First-principles data

With r2SCAN, we obtain for antifluorite lithium polonide a low-frequency dielectric constant of 9.0.

Calculations on HfSi5C6 [R3] with GFN1-xTB (tight binding) yield a lowest zone-center optical phonon frequency (negative if imaginary) of 121.2 1/cm.

With SCAN, we obtain for rock salt aluminum arsenide a computed band gap of 0.00 eV. When AlAs (zincblende, F-43m) is measured, the band gap is 2.15 eV (298 K).

With r2SCAN, we obtain for ordered Hf0.5Ti0.5Au [P4mm] (5 GPa) (remark: without LO-TO splitting) a maximum zone-center phonon frequency (no LO-TO splitting) of 266 1/cm.

Calculations on the Hf-Pd-Au-Ga compound HfPdAuGa [F-43m] with PBEsol (remark: without LO-TO splitting) yield a maximum zone-center phonon frequency (no LO-TO splitting) of 136 1/cm.

Calculations on Al3Ga2P3Sb2 [Imm2] with LDA (remark: doubtful) yield an electron effective mass m* of 0.13 m0.

Calculations on AlTi2C MAX phase with rev-vdW-DF2 yield a V/N of 13.9 Å³/atom.

With LDA (VWN), we obtain for HfZrAsP [P63mc] a computed band gap of 0.00 eV.

Calculations on TiHfN2O [I4mm] (-0.8% equibiaxial strain in (110)) with PBEsol yield a lowest zone-center optical phonon frequency (negative if imaginary) of 169.3 1/cm.

Calculations on ζ-Ti4N3 with PBEsol yield an electronic density of states near the Fermi level (within about 0.2 eV) of 0.582 states/eV per atom.

With r2SCAN, we obtain for lead magnesium platinum telluride (Pb3MgPtTe5) [R3m] an electronic density of states near the Fermi level (within about 0.2 eV) of 0.403 states/eV per atom.

Calculations on potassium calcium tantalum oxide (KCa2TaO5) [Immm] with MACE-MPA-0 (machine-learned potential) yield an enthalpy of formation of -2.95 eV atom⁻¹.

With r2SCAN, we obtain for Al2GaPSb2 [P3m1] (+3.6% equibiaxial strain in (0001)) (remark: without LO-TO splitting) a maximum zone-center phonon frequency (no LO-TO splitting) of 416 1/cm.

With PBEsol, we obtain for SrRbCO3F [P-6m2] a computed band gap of 4.22 eV.

With r2SCAN+D4, we obtain for BiBa2SbO5 [P2_1] an average ε_∞ of 4.747 and a direction-averaged n(0) of 2.179.

With N12, we obtain for the Y-Co-Al compound Y2CoAl3 [Cm] a V/N of 19.4 Å³/atom.

Calculations on Ge7C9 [P3m1] with PBEsol yield an enthalpy of formation of 0.67 eV atom⁻¹.

With RPA@r2SCAN, we obtain for BaSF [C2/m] an enthalpy of formation of -2.97 eV atom⁻¹.

Calculations on Zr2MoPd [P4/mmm] (on the lattice of Ti2MoPd) with HSE06 yield an electronic density of states near the Fermi level (within about 0.2 eV) of 0.403 states/eV per atom and a mean Fermi speed of 3.792 10⁵ m/s.

Calculations on lithium cobalt silicide (LiCo2Si) [Fm-3m] with PBEsol yield a lowest zone-center optical phonon frequency (negative if imaginary) of 259.2 1/cm.

With vdW-DF2, we obtain for potassium zinc antimonide (K4ZnSb2) [R-3m] a single-crystal elastic constant C33 of 31.59 GPa, a single-crystal elastic constant C44 of 1.98 GPa, a Poisson's ratio from the Hill-averaged bulk and shear moduli of 0.321, a longitudinal wave speed c_L in a polycrystal of 2.782 km/s, a S-wave velocity of the polycrystalline material of 1.429 km/s and a Θ_D (elastic) of 133.8 K.

Calculations on InSbSe3 [Cmc2_1] (-1.5% [100] uniaxial strain) with MACE-MPA-0+D3(BJ) (machine-learned potential) (remark: without LO-TO splitting) yield a maximum zone-center phonon frequency (no LO-TO splitting) of 214 1/cm.

Calculations on barium cobalt nickel phosphide (BaCoNiP2) [I-4m2] with PBEsol+SOC yield a net magnetization of 0.10 μB per atom.

Calculations on Mo2Si3C5 [R3m] (-1% equibiaxial strain in (0001)) with PET-OMat-S (machine-learned potential) yield a lowest zone-center optical phonon frequency (negative if imaginary) of 63.79 1/cm.

Calculations on Li2WOF5 [Cm] with WC yield a computed band gap of 0.00 eV.

Calculations on HfZrGe2 [P4/mmm] with PBEsol yield a density of 8.805 g cm⁻³, a ⟨d_NN⟩ of 2.694 Å, an a of 3.811 Å, a cell parameter along the c axis of 5.388 Å and a mean distance between the germanium site and the 6 closest atoms of 2.695 Å.

With PBEsol, we obtain for Sr3BaCl4I4 [I4mm] an enthalpy of formation of -2.20 eV atom⁻¹.

With PET-OMAD-S+D3(BJ) (machine-learned potential), we obtain for zinc germanium nitride (ZnGeN2) [R-3m] a lowest zone-center optical phonon frequency (negative if imaginary) of 114.5 1/cm.

Calculations on ordered MgS0.75Te0.25 [R3m] with PBEsol yield a single-crystal elastic constant C13 of 33.39 GPa, a single-crystal elastic constant C33 of 84.59 GPa, a single-crystal elastic constant C44 of 12.07 GPa, a Poisson's ratio from the Hill-averaged bulk and shear moduli of 0.358, a longitudinal wave speed c_L in a polycrystal of 5.158 km/s and a S-wave velocity of the polycrystalline material of 2.426 km/s.

With MACE-MPA-0+D3(BJ) (machine-learned potential), we obtain for calcium bismuth oxide (Ca4Bi6O13) [Amm2] (5 GPa) (remark: without LO-TO splitting) a maximum zone-center phonon frequency (no LO-TO splitting) of 695 1/cm.

Calculations on the W-Ni-Al compound W2NiAl3 [R-3m] (-3% [0001] uniaxial strain) with PBEsol yield a lowest zone-center optical phonon frequency (negative if imaginary) of 118.8 1/cm.

With HSE12s, we obtain for In4AlP4Bi [Imm2] (remark: doubtful) a computed E_g^dir of 0.375 eV.